Cs4Ga2SnTe8Zn (Cc) by r²SCAN → lattice thermal conductivity along a at 300 K by the Boltzmann equation in r2SCAN 0.31 W/(m K), lattice thermal conductivity along b at 300 K by the Boltzmann equation in r2SCAN 0.31 W/(m K), lattice thermal conductivity along c at 300 K by the Boltzmann equation in r2SCAN 0.17 W/(m K), free path beyond which half of the heat is carried at 300 K by the Boltzmann equation in r2SCAN 13.3 nm, mean lattice thermal conductivity with one isotope of each element at 300 K by the Boltzmann equation in r2SCAN 0.26 W/(m K), share of the heat-carrying phonons' scattering that is by four-phonon collisions at 300 K by the Boltzmann equation in r2SCAN 20.6 %
B4MgN2OSc4 (P-3m1) by r²SCAN → density 3.82 g/cm³, energy above competing phases 120 meV/atom, cohesive energy 6.14 eV/atom, states at Fermi level 0.18 per eV per atom